reaction Ir(C2H4)2(Cp)* → Ir(cyclo[CCHCHCHCH])(C2H4)2* + H* on Ir(211)
functional: rev-vdW-DF2
remark: this method puts whole depositions too far uphill; an adsorbate's ring lies on the surface, and has nearly left its metal
reaction energy for separately adsorbed reactants and products: -0.74 eV

reaction Hf(MeCp)(NH2)* → Hf(NH2)* + (MeCp)* on Hf/N-terminated HfN(100)
functional: RPBE//rev-vdW-DF2
remark: this method puts whole depositions too far uphill
reaction energy for separately adsorbed reactants and products: 1.66 eV

surface step SiH₃CH₃* → CH₃* + SiH₃* on Si-terminated tetragonal MoSi₂(112) with a preadsorbed Mo coverage of 19.4 nm⁻², 1.24 nm² of surface per periodic cell
functional: r²SCAN+rVV10//rev-vdW-DF2
remark: not checked against measurements; an adsorbed state may be short-lived; it may split as it lands; the surface itself rearranges; the layer rearranges into a lower form than its reference
reaction energy for separately adsorbed reactants and products: -1.51 eV

adsorbed Al(CH₃)I₂ → adsorbed Al(CH₃)I + adsorbed I on θ-CuAl₂(101) with Al/Cu termination
functional: rev-vdW-DF2
remark: this method puts whole depositions too far uphill
reaction energy for separately adsorbed reactants and products: -0.15 eV